We ran rev-vdW-DF2 on solid C16H36N2O2Sb2 (SMILES CC(C)(C)[O][Sb]12=[Sb]([O]C(C)(C)C)([N]1C(C)(C)C)[N]2C(C)(C)C) (molecular crystal, sp. gr. P21/c, Z(primitive) = 2) and found that its mean distance between bonded antimony and oxygen atoms is 2.034 angstrom, its mean distance between bonded antimony and nitrogen atoms is 2.054 angstrom, its mean Sb-Sb bond length is 3.185 Å, its shortest intermolecular antimony–hydrogen contact distance is 3.09 angstrom, its shortest intermolecular antimony–carbon contact distance is 3.91 angstrom and its closest approach of hydrogen atoms in different molecules is 2.14 angstrom.